Formula & Space group & System & Method & Bulk modulus [GPa] \\
\hline
MgPd2Bi & Fm-3m & - & DFT-PBE & 94 \\
KFeS2 (potassium dithioferrate) & C2/c & - & DFT-r2SCAN & 21 \\
HfRh & Pm-3m & - & DFT-PBE & 177 \\
GdPtCd & P-62m & - & DFT-r2SCAN & 102 \\
Dion–Jacobson layered perovskite CsLaTa2O7 & - & - & r²SCAN+rVV10 & 91 \\
WIr5P & P4/mmm & - & DFT-r2SCAN & 331 \\
ScMn3B2 & P6/mmm & - & DFT-r2SCAN & 153 \\
AlGeSbO6 & P4_2nm & - & DFT-r2SCAN & 235 \\
Na2LiRu2P2 & I4/mmm & - & DFT-r2SCAN & 41 \\
KNa2BN2 & I4/mmm & - & DFT-r2SCAN & 48 \\
Os5Ir7 & R-3 & ISPIN = 1 & DFT-r2SCAN & 401 \\
cubic Laves phase SrRh2 & - & - & DFT-r2SCAN & 118 \\
AgAuIn2Se4 & Pc & - & r²SCAN+rVV10 & 37 \\
Na3Ni11Co3O28 & P1 & - & r²SCAN+rVV10 & 87 \\
Ca3Sc5N7 & R3m & - & DFT-r2SCAN & 137 \\
tetragonal YOCl & P4/nmm & - & DFT-r2SCAN & 78 \\
Pt2CrO6 & P21/c & - & r²SCAN+U & 217 \\
NaYMgF6 & P3 & - & DFT-r2SCAN & 89 \\
V2Ru2C & P6_3/mmc & - & DFT-r2SCAN & 271 \\
L21 Ru2TiGa & - & - & DFT-r2SCAN & 232 \\
ScTiPt & Pnma & - & DFT-r2SCAN & 133 \\
RbNaPtC2 & P2_1/m & - & r²SCAN+rVV10 & 46 \\
Sc2Pt & Pnma & - & DFT-r2SCAN & 97 \\
CoNi2Be5 & P4/mmm & - & DFT-r2SCAN & 180 \\